* Ti3Sc in Cmcm, orthorhombic, (001) surface, 9.3 Å thick layer: r2SCAN average DOS within approximately ±0.2 eV of the Fermi level 1.434 states/eV per atom
* RbK3Na2As2 in P3m1, neutral Na-on-K antisite (next to 4 As, 4 K and 3 Na), 32-atom cell: HSE06 computed largest energy gap near the Fermi level 0.669 eV, computed E_gap (HOMO-LUMO) 0.669 eV
* In9Ag3Ni2Pd in P3m1, trigonal, neutral In vacancy (V_In) (next to 3 Ag, 6 In, 1 Ni and 1 Pd), 45-atom simulation cell: r2SCAN+rVV10 average DOS within approximately ±0.4 eV of the Fermi level 0.304 states/eV per atom
* HoNa3Cl6 in P21/c, monoclinic: HLE17 largest local spin magnetic moment μ_spin 3.654 μB
* defect chalcopyrite zinc selenogallate, substitutional Bi impurity at the Zn site (Bi_Zn), substitution level 1/5: r2SCAN ΔE_sub 3.0 eV
* Zn2Cd3Se2Te3 in Cm, monoclinic, substitutional In impurity at the Cd site (In_Cd) (next to 4 Se), substitution level 1/9: r2SCAN (remark: doubtful: the moment doesn't fit the electron count, so bands are partly filled on this k-mesh) net magnetic moment of the simulation cell (spin only) 0.778 μB, largest local spin magnetic moment μ_spin 0.180 μB
* Hf2TiS4Se2 in P-3m1: r2SCAN+D3(BJ) lattice constant a 3.601 Å, unit-cell parameter c 17.73 Å
* Nb2FePtSn2 in I-42d: PBEsol+DMFT highest long-lived on-site d-electron moment in the paramagnetic (PM) phase 0.055 μB, maximum instantaneous local moment of a d shell 1.740 μB
* CoZr4 in Ibam, orthorhombic, (010) surface, 18.9 Å thick layer: HSE06 (remark: doubtful: it includes the strain energy of another functional's geometry) surface energy σ 1.6 J m-2
* AlZr2Si2, (100) surface slab, around 8 Å in thickness, indices relative to the ordered structure's axes, outermost Al exchanged for Sn: HSE06 computed energy gap 0.0 eV
* Nb2TaSi2 in P4/mbm, tetragonal: r2SCAN+SOC computed energy gap 0.0 eV
* MoTaN2 in P-6m2, hexagonal: PBEsol+DMFT highest long-lived on-site d-electron moment in the paramagnetic (PM) phase 0.079 μB, maximum instantaneous local moment of a d shell 1.663 μB, effective mass enhancement 1.076
* ZrHf2N in Cmmm, orthorhombic, (100) surface, 9.6 Å thick layer: r2SCAN surface energy σ 1.9 J m-2
* Ca2RbCsAs2 in P4mm, tetragonal: AM05 hole effective mass m_h* harmonically averaged over directions 0.893 m_0
* AlB2, (11-20) film, about 8 Å thick: r2SCAN electron work function 4.9 eV
* ZnCd5S4Se2 in Pmm2, orthorhombic, neutral Cd vacancy (V_Cd) (next to 3 S and 1 Se), 24-atom supercell, referenced to the pure elements: r2SCAN+D3(BJ) defect formation energy 4.3 eV